According to SevenNet-l3i5 (machine-learned potential), Nb (-3% uniaxial strain along [001]) has an E_strain of 5.839 meV per atom and an axial stress under uniaxial loading (tensile positive) of -3.348 GPa.